First-principles data

* single Ta atom adsorbed at an A-type, square-microfaceted step of Ni(111): RPBE (remark: the adatom is metastable, as it's lower once it enters or rearranges the surface) shortest distance to an Ni atom at the bottom of the step 2.35 Å, Bader charge at the step's foot 0.94 e, absolute Hirshfeld spin moment at the foot of the step 0.27 μ_B